Computed values

DFT-r2SCAN run on Ba2Ru3O8 (C2/m) finished: volume = 15.0 Å³ per atom
DFT-r2SCAN run on V8Mn12C5 (Pmmm) finished: volume = 12.3 Å³ per atom
r2SCAN+U run on BaFe2TiO6 (C2/c) finished: volume = 13.5 Å³ per atom
DFT-r2SCAN run on Eu3Cu2Se4 (C2/m) finished: volume = 24.0 Å³ per atom
DFT-r2SCAN run on trigonal Al₆NbW₂O₉ (No. 147), nonmagnetic calculation finished: volume = 10.1 Å³ per atom
DFT-r2SCAN run on RbLi(NO3)2 (P-4m2) finished: volume = 22.4 Å³ per atom
r2SCAN+rVV10 run on Ag2S2O5 (C2) finished: volume = 14.4 Å³ per atom
DFT-r2SCAN run on GaZr3N5 (Cm) finished: volume = 12.2 Å³ per atom
r2SCAN+U run on monoclinic Mn₂TiWO₆ (No. 14) finished: volume = 10.8 Å³ per atom
r2SCAN+rVV10 run on tetragonal Au₂Se (No. 129), nonmagnetic calculation finished: volume = 24.0 Å³ per atom
r2SCAN+rVV10 run on monoclinic ferric selenide (No. 12) finished: volume = 24.4 Å³ per atom
r2SCAN+rVV10 run on Pb3ZrO5 (I4mm) finished: volume = 17.6 Å³ per atom